First-principles data

We ran LAK ΔSCF on r2SCAN geometries on a Ga atom (neighbours O at 1.82, 1.84, 1.85 and 1.88 Å; nearest metal In at 3.09 Å) in amorphous phase of In-Ga-Zn-O with 4:1:1 cation stoichiometry (quenched, defect-free, sample ID 5) (remark: not checked against measurements; a learned potential made the glass) and found that its Ga 2p core-level binding energy shift relative to the Ga average in the defect-free film is 0.05 eV.

When the complex formed by Ti substituting for Ga and C substituting for O (TiGa–CO) in β-Ga2O3 (C2/m, No. 12) (charge -1, on the O site with 4 Ga at 1.87 to 2.07 Å and the Ga site with 6 O at 1.94 to 2.07 Å, atom: Ga with 5 O at 1.94 to 2.35 Å and 1 C at 1.95 Å, 2.0 Å from the defect) is calculated with HSE06 ΔSCF on r2SCAN geometries (remark: such values missed their lab check, which had only other elements), the Ga 2p BE shift referenced to the same crystallographic site in the pristine host is -1.01 eV and the Ga 2p core-level shift with respect to the site-averaged pristine bulk value is -1.05 eV.

We ran LAK ΔSCF on r2SCAN geometries on a Ga atom (neighbours O at 1.86, 1.91, 1.94 and 2.26 Å; H at 1.68 Å; nearest metal Zn at 3.02 Å; 1.68 Å from the defect) at an O vacancy with one H 5.5 Å away (charge +1; as H on metal; the missing O was bonded to 1 In and 2 Ga; the metals nearest to the vacant site are Ga at 1.8 Å, Ga at 2.1 Å, In at 2.3 Å, Ga at 2.8 Å and Ga at 3.3 Å) in amorphous phase of In-Ga-Zn-O with 2:3:1 cation stoichiometry (remark: not checked against measurements; a learned potential made the glass; without the cell's charged background, about 0.2 eV higher per unit of positive charge) and found that its Ga 2p core-level binding energy shift relative to the Ga average in the defect-free film is 0.45 eV.

When a Ga atom (with a share of the trapped electrons; neighbours O at 1.89, 1.89 and 2.06 Å; nearest metal Zn at 2.52 Å; 1.95 Å from the defect) at an O vacancy (charge 0; the missing O was bonded to 2 Ga and 1 Zn; nearest metals Zn at 1.5 Å, Ga at 1.9 Å, Ga at 2.4 Å, Zn at 3.2 Å and Zn at 3.4 Å) in amorphous Ga-Zn-O with Ga:Zn = 1:2 is calculated with HSE06 ΔSCF on r2SCAN geometries (remark: not checked against measurements; a learned potential made the glass), the Ga 2p core-level binding energy shift relative to the Ga average in the defect-free film is -0.56 eV.

When a Ga atom (neighbours O at 1.79, 1.83 and 1.83 Å; H at 1.76 Å; nearest metal Ga at 3.16 Å; 1.76 Å from the defect) at an O vacancy holding one H (charge +1; as H on metal; the missing O was bonded to 3 Ga; nearest metals Ga at 1.8 Å, Ga at 2.0 Å, Ga at 2.5 Å, Ga at 3.4 Å and In at 3.6 Å) in amorphous phase of In-Ga-Zn-O with 1:4:1 cation stoichiometry is calculated with HSE06 ΔSCF on r2SCAN geometries (remark: not checked against measurements; a learned potential made the glass; without the cell's charged background, about 0.2 eV higher per unit of positive charge), the Ga 2p core-level binding energy shift relative to the Ga average in the defect-free film is 0.38 eV.

When the complex formed by Si substituting for Ga and S substituting for As (SiGa–SAs) in zinc-blende GaAs (F-43m, No. 216) (charge 0, atom: Ga with 1 S at 2.35 Å and 3 As at 2.43 to 2.45 Å, 2.3 Å from the defect) is calculated with HSE06 ΔSCF on r2SCAN geometries (remark: such values missed their lab check, which had only other elements; one k-point can split like atoms by about 0.3 eV), the Ga 2p core-level binding energy shift from the defect-free crystal is 0.23 eV.

We ran LAK ΔSCF on r2SCAN geometries on a Ga atom (with a share of the trapped electrons; neighbours O at 1.86, 1.91 and 1.98 Å; nearest metal In at 2.62 Å; 2.75 Å from the defect) at an O vacancy holding one H (charge -1; as H on metal; the missing O was bonded to 2 In and 1 Ga; nearest metals In at 1.9 Å, In at 2.0 Å, Ga at 2.8 Å, In at 3.4 Å and In at 3.4 Å) in amorphous In-Ga-O with In:Ga = 2:1 (remark: not checked against measurements; a learned potential made the glass; it may ionize in a larger cell; metals trap two of the electrons, and in HSE06 such forms are almost never as stable as charge +1; includes a lasting rearrangement of the glass; without the cell's charged background, about 0.2 eV higher per unit of positive charge) and found that its Ga 2p core-level binding energy shift relative to the Ga average in the defect-free film is -0.75 eV.

When the complex formed by a H interstitial and Sc substituting for Ga (H_i–Sc_Ga) in hexagonal GaN (charge -1, atom: Ga with 1 H at 1.85 Å and 4 N at 1.95 to 2.02 Å, 1.9 Å from the defect) is calculated with HSE06 ΔSCF on r2SCAN geometries (remark: such values missed their lab check, which had only other elements), the Ga 2p core-level binding energy shift from the defect-free crystal is -0.71 eV.

We ran LAK ΔSCF on r2SCAN geometries on a Ga atom (with a share of the trapped electrons; neighbours O at 1.85, 1.96 and 2.31 Å; nearest metal Zn at 2.47 Å; 2.63 Å from the defect) at an O vacancy holding one H (charge -1; as H on metal; the missing O was bonded to 2 Ga and 1 Zn; nearest metals Ga at 1.9 Å, Zn at 2.1 Å, Ga at 2.6 Å, Zn at 3.0 Å and Zn at 3.1 Å) in amorphous Ga-Zn-O with Ga:Zn = 1:1 (remark: not checked against measurements; a learned potential made the glass; metals trap two of the electrons; without the cell's charged background, about 0.2 eV higher per unit of positive charge) and found that its Ga 2p core-level binding energy shift relative to the Ga average in the defect-free film is -0.17 eV.

When a Ga atom (neighbours O at 1.81, 1.83, 1.86 and 1.87 Å; nearest metal Ga at 3.02 Å; 2.45 Å from the defect) at interstitial H (charge +1; as a hydroxyl; nearest metals Ga at 2.4 Å, Ga at 2.5 Å, Ga at 2.6 Å, Ga at 3.0 Å and Ga at 3.4 Å) in amorphous In-Ga oxide (In:Ga = 1:5) is calculated with r2SCAN ΔSCF (remark: not checked against measurements; a learned potential made the glass; without the cell's charged background, about 0.2 eV higher per unit of positive charge), the Ga 2p core-level binding energy shift relative to the Ga average in the defect-free film is 0.17 eV.

We ran PBEsol ΔSCF on HSE06 geometries on a Ga atom (bonded to 3 N at 1.92 to 1.93 Å; 2.0 Å from the defect's centre; 5.9 Å into the GaN from the interface at the Ga face (0001) of GaN) at an N vacancy (charge +1; 6.0 Å into the GaN from the interface at the N face (000-1) of GaN) in a stack of Si3N4 on polar GaN surfaces (remark: atoms' shifts narrowly missed their lab check; one small model of the interface) and found that its EB(Ga 2p) − ⟨EB⟩(Ga 2p inside defect-free GaN) is 0.53 eV, its initial-state part of ΔEB(Ga 2p) w.r.t. the mean EB of interior sites in GaN with the defect absent is 0.95 eV and its screening part of ΔBE(Ga 2p) vs. avg. BE inside defect-free GaN is -0.42 eV.

We ran r2SCAN ΔSCF on HSE06 geometries on a Ga atom (bonded to 4 O at 1.85 to 1.92 Å; 2.8 Å from the defect's centre; 1.2 Å into the amorphous In3GaZn2O8 from the interface) at an O vacancy with added H (charge +1; 0.8 Å into the amorphous In3GaZn2O8 from the interface) in a stack of amorphous Al2O3 on amorphous In3GaZn2O8 (remark: atoms' shifts narrowly missed their lab check; one small model of the interface) and found that its Ga 2p CLS vs. mean BE inside defect-free a-In3GaZn2O8 is 0.80 eV.

We ran LAK ΔSCF on r2SCAN geometries on a Ga atom (neighbours O at 1.94, 1.95, 1.99 and 2.06 Å; H at 1.61 Å; nearest metal Ga at 2.77 Å; 1.61 Å from the defect) at interstitial H (charge -1; as H on metal; nearest metals Ga at 1.6 Å, Zn at 2.1 Å, Ga at 2.3 Å, Ga at 2.9 Å and Ga at 3.1 Å) in amorphous Ga-Zn-O with Ga:Zn = 2:1 (remark: not checked against measurements; a learned potential made the glass; usually not the lowest form at this charge; includes a lasting rearrangement of the glass; without the cell's charged background, about 0.2 eV higher per unit of positive charge) and found that its Ga 2p core-level binding energy shift relative to the Ga average in the defect-free film is -0.53 eV.

When a Ga atom (bonded to 4 O at 1.82 to 1.89 Å; 3.7 Å from the defect's centre; 1.5 Å into the amorphous InGaZnO4 from the interface) at C on O's site with added F (charge +5; 4.4 Å into the amorphous InGaZnO4 from the interface) in a stack of amorphous InGaZnO4 with an amorphous SiO2 overlayer (model #2) is calculated with PBEsol ΔSCF on HSE06 geometries (remark: atoms' shifts narrowly missed their lab check; one small model of the interface; includes a wider rearrangement of the stack; an unsure alignment; atoms move off their sites), the Ga 2p CLS vs. mean BE inside defect-free a-InGaZnO4 is 1.35 eV, the ΔE_init(Ga 2p) relative to the mean binding energy inside defect-free a-InGaZnO4 is 1.30 eV and the Ga 2p CLS, screening part (ref. mean line inside defect-free a-InGaZnO4) is 0.05 eV.

When a Ga atom (with a share of the trapped electrons; neighbours O at 1.88, 1.91 and 1.98 Å; nearest metal In at 2.63 Å; 1.59 Å from the defect) at an O vacancy holding one H (charge -1; as H on metal; the missing O was bonded to 2 In, 1 Ga and 1 Zn; nearest metals Ga at 1.6 Å, In at 2.1 Å, In at 2.2 Å, Zn at 2.9 Å and Zn at 3.0 Å) in amorphous phase of In-Ga-Zn-O with 3:2:1 cation stoichiometry is calculated with r2SCAN ΔSCF (remark: not checked against measurements; a learned potential made the glass; it may ionize in a larger cell; metals trap two of the electrons, and in HSE06 such forms are almost never as stable as charge +1; without the cell's charged background, about 0.2 eV higher per unit of positive charge), the Ga 2p core-level binding energy shift relative to the Ga average in the defect-free film is -0.72 eV.

When a Ga atom (with a share of the trapped electrons; neighbours O at 1.91, 1.93 and 1.97 Å; nearest metal Zn at 2.42 Å; 3.77 Å from the defect) at interstitial H (charge -1; as a hydroxyl; nearest metals Zn at 2.5 Å, In at 2.6 Å, In at 2.7 Å, In at 2.7 Å and In at 2.7 Å) in amorphous InGaZnO4 quenched at 3 K/ps is calculated with r2SCAN ΔSCF (remark: not checked against measurements; a learned potential made the glass; metals trap two of the electrons, and in HSE06 such forms are almost never as stable as charge +1; includes a lasting rearrangement of the glass; without the cell's charged background, about 0.2 eV higher per unit of positive charge), the Ga 2p core-level binding energy shift relative to the Ga average in the defect-free film is -0.58 eV.